Task: estimate the r²SCAN result for substitutional Cl on the Ni site of the Σ9(221)[1-10] symmetric tilt grain boundary in CsCl-type NiAl (1.35 solute atoms per nm²) (remark: a lower structure may exist).
Answer: shortest Cl–Al interatomic distance 2.18 Å, shortest Cl–Ni interatomic distance 2.28 Å and grain boundary expansion relative to the clean boundary, measured along the boundary normal 0.11 Å

Q: What does transition-state theory on optB88-vdW//r2SCAN+rVV10 give for the reaction HfCl4 → HfCl3* + Cl* at a full inhibitor layer of acetylacetone (enol) (bound by Hacac → C5H7O2* + H*; 2.6 per nm²) on clean TiSi2(001) with the C54 structure (1.57 nm² cell, gas at 10 Pa) (remark: not checked against measurements; an unconfirmed saddle; other bonds change too; the inhibitors move aside, over an unknown barrier; the product can fall back, so it assumes a further step that takes 1 s; the slab has a lower form; with estimated vibrations)?
A: The log10(net TOF / s⁻¹) at 150 °C, without competing reactions is -17.4, the log10(net TOF / s⁻¹) at 250 °C, without competing reactions is -16.7 and the log10(net TOF / s⁻¹) at 350 °C, without competing reactions is -16.2.

Task: estimate the transition-state theory on r2SCAN+rVV10 result for bis(acetylacetonato)dicarbonylruthenium adsorbed on amorphous WO3 with 4.1 OH per nm² (a model of tungsten's native oxide) (1.46 nm² cell, gas at 10 Pa) (remark: not checked against measurements; one patch of a glass that a learned potential made).
Answer: log10 θ_mol,eq (fractional, non-reactive) at 250 °C -5.0

Q: What does r2SCAN+rVV10 give for one NH3 molecule in amorphous sp²-bonded BN (at one cell's lowest site, centred 2.07 Å from the nearest atom of the undisturbed glass, closest contact N to B 1.62 Å) (remark: not checked against measurements; the glass is a bond-switching model; for the intact gas, which may also react with the glass)?
A: The incorporation energy relative to the isolated gas species (negative if bound) is -1.44 eV and the ZPE correction to the solution energy is 0.18 eV.

Q: What does r²SCAN give for a vacancy of As next to interstitial H in zinc-blende GaAs (space group F-43m) (in its lowest form at each charge)?
A: The lowest principal value of the elastic dipole tensor for q = +2, EF = E_VBM (positive = expansive) is 4.7 eV, the intermediate principal value of the force dipole tensor (elastic dipole, positive for dilation of the crystal) in the +2 charge state, EF at the valence band top is 5.9 eV and the elastic dipole tensor, max. principal value (q = +2, EF at VBM, > 0 for expansion) is 5.9 eV.

Q: What does HSE06 + Boltzmann transport with a constant mean free path give for Mg3Pd (space group #194) (r2SCAN structure) (remark: the same calculation in r2SCAN missed its lab check; a component's sign depends on the scattering that is assumed)?
A: The low-field Hall coefficient R0 for H ∥ a at T = 295 K is -0.226 ×10⁻¹⁰ m³/C, the ordinary Hall resistivity per unit field ρH/B at 295 K for weak B along c (negative for electron-like conduction) is 0.595 ×10⁻¹⁰ m³/C and the direction-averaged ordinary low-field Hall coefficient RH at 295 K (negative for electrons) is 0.047 ×10⁻¹⁰ m³/C.

Task: estimate the ωB97M-V//ωB97X-D3(BJ) result for the gas-phase dissociative electron attachment e⁻ + Y(SMe)3 → Y(SMe)2 + SMe⁻ (remark: not checked against measurements).
Answer: 0 K thermochemical threshold energy 2.07 eV

Q: What does r²SCAN give for an In atom (bonded to 6 O; 3.64 Å from the defect) at interstitial H (charge +1; as a hydroxyl; nearest metals Ga at 2.5 Å, In at 2.7 Å, Ga at 2.9 Å, Ga at 3.2 Å and In at 3.2 Å) in In-Ga-O in the amorphous phase (In:Ga at. ratio 3:1) (remark: not checked against measurements; a learned potential made the glass; without the cell's charged background, about 0.2 eV higher per unit of positive charge; with the core hole its sign may differ)?
A: The In 1s BE shift (initial state only) vs. mean In BE of the defect-free film is -0.19 eV and the initial-state ΔBE(In 1s) vs. the same atom without the defect is 0.02 eV.